Calculated properties

(100)-oriented tetragonal YPtGa3 surface in I-4m2, thickness t = 4.1 Å | r2SCAN (remark: doubtful: it includes the strain energy of another functional's geometry) | surface energy σ 1.21 J/m²
(11-20)-oriented rhombohedral ordered HgSe0.5Te0.5 surface in R3m, thickness t = 9.1 Å | PBE | surface energy σ 0.09 J/m²
Cd3SSe2 in P-3m1, (11-20) surface, 5.9 Å film | RPBE (remark: doubtful: it includes the strain energy of another functional's geometry) | surface energy σ 0.49 J/m²
(001)-oriented t-LaNbO4 surface, thickness t = 5.9 Å | PET-OMAD-S (machine-learned potential) | surface energy σ 0.34 J/m²